{"compound": "vacancy-mediated diffusion of substitutional Ti paired with a vacancy on the Ni sublattice along the Σ3 (112)[1-10] symmetric tilt boundary of CsCl-type NiAl", "method": "r²SCAN", "remark": "not checked against measurements; may depend on the cell's width", "defect segregation energy with respect to bulk NiAl (negative = bound) [eV]": -0.69}